{"formula": "zirconium impurity at the (10-13)[1-210] symmetric tilt boundary in hexagonal close-packed ruthenium", "case": "one impurity atom per 0.67 nm²", "xc": "PBEsol", "remark": "the same calculation in r2SCAN missed its lab check", "impurity segregation energy from substitutional solution in bulk ruthenium, energetically most favourable site (negative if bound) [eV]": -1.00}